organosilicate glass (SiCOH) with 25% of its bridges as Si-CH2-Si (Si32C16O48H32 model), reaction Si-O + H2S → Si-SH + H-O of one molecule with one Si-O bond, at one 1.62 Å bond picked as typical, with the attacked Si bonded to 3 O and 1 C, and the leaving O to 2 Si at an angle of 133° to the bond, with the molecule beside it, before it reacts / r2SCAN+rVV10 (remark: the glass is a bond-switching model) / net Bader charge of the silicon atom under attack 3.15 e / Bader charge of the leaving oxygen -1.64 e / net Bader charge on the reacting molecule's S 0.04 e / Bader charge on the transferred H atom -0.01 e
divanadium nitride (V2N) in P-31m, trigonal, chromium diffusing by the vacancy mechanism, on V's site, paired with a vacancy of V / PBEsol on r2SCAN geometries / magnetic moment of the chromium atom in the minimum-energy configuration 0 Bohr magnetons
a-InGaZnO (In:Ga:Zn = 5:1:3), O atom (neighbours Zn at 2.01 Å (which has 5 O), In at 2.10 Å (6 O), In at 2.10 Å (5 O), In at 2.27 Å (6 O)), defect-free, quenched sample 6, 1 eV broadening, energy scale calibrated to ZnO's measured peak / LAK with a full core hole on r2SCAN geometries (remark: not checked against measurements; a learned potential made the glass) / O K-edge XAS peak cross-section (1st of 4 peaks) 0.72 Mb / cross section at the 2nd of 4 maxima in the O K-edge NEXAFS 0.92 Mb / O K-edge absorption cross section at the 3rd of 4 peaks 0.71 Mb / oxygen K-edge X-ray absorption cross section at peak 4 of 4 0.50 Mb
amorphous Ga-Zn-O (Ga:Zn = 2:1) containing one interstitial O2 molecule, charge -2, as a peroxide ion, with O bonded to Ga at 1.92 Å, Zn at 2.03 Å, and O bonded to Ga at 1.90 Å / r2SCAN (remark: a learned potential made the glass) / O–O bond distance 1.474 Å / highest harmonic frequency from a partial Hessian of the defect atoms only 883 1/cm / average Bader effective charge of the O in question -0.71 e
gaseous TeCl(OtBu)⁻, doublet, anion of: (tert-butoxo)chlorotellurium / ωB97X-D3(BJ) / Te-Cl internuclear distance 2.684 Å / Te-O internuclear distance 2.072 Å / angle between the Te–Cl and Te–O bonds 178 degrees
amorphous GeO2, one He atom, at one cell's lowest site, centred 3.21 Å from the nearest atom of the undisturbed glass, closest contact He to O 3.21 Å / rev-vdW-DF2 on r2SCAN+rVV10 geometries (remark: not checked against measurements; a learned potential made the glass) / energy of solution from the gas phase (negative if energetically favourable) -0.05 eV
H abstraction from SiH4* forming SiH3* and H* on Ir(211) functionalized with 1.6 acac per nm², 1.82 nm² cell, acac: acetylacetonate / rev-vdW-DF2 (remark: this method missed its lab check on clean surfaces' barriers; the layer rearranges into a lower form than its reference; it may split as it lands; the layer has a lower arrangement that the search missed; counts from the reactant's rearranged layer; the search may have missed a lower arrangement of the layer; the saddle is mainly another motion than the bond's breaking; further bonds break past the saddle) / E_a from the adsorbed reactant 0.43 eV
a-InGaZnO (In:Ga:Zn = 1:3:6), O atom (bonded to 2 Ga and 1 Zn; 3.25 Å from the defect) at an O vacancy (charge 0; the missing O was bonded to 1 Ga and 3 Zn; nearest metals Zn at 1.5 Å, Ga at 2.2 Å, Zn at 2.4 Å, Zn at 2.6 Å and Ga at 3.1 Å) / HSE06 on r2SCAN geometries (remark: such values missed their lab check; a learned potential made the glass; it may ionize in a larger cell) / oxygen-17 quadrupolar coupling C_Q 6.33 MHz